DFT-PBEsol run on Cr4Hf2Ge5 in Ibam, No. 72, neutral Cr-on-Hf antisite, 44-atom cell finished: near-Fermi-level density of states (DOS, window half-width ≈ 0.4 eV) = 0.784 states/eV per atom, spin polarization around the Fermi energy = 1.59 %, net magnetic moment of the simulation cell (spin only) = 5.555 μ_B, maximum atom-resolved spin moment = 2.526 μ_B
PBEsol+D3(BJ) run on LiBeN in P21/c, (001) surface, 7.1 Å film finished: conduction band minimum below the vacuum level = 3.61 eV
SOGGA run on breyite (CaSiO3) in P-1, No. 2, In substitutional on Ca (site 3 of 3), 1 in 6 finished: ΔE_sub = 5.17 eV
HSE12 run on SrMnTeO6 in P312, (11-20) surface, 10.2 Å film finished: conduction band minimum below the vacuum level = 4.28 eV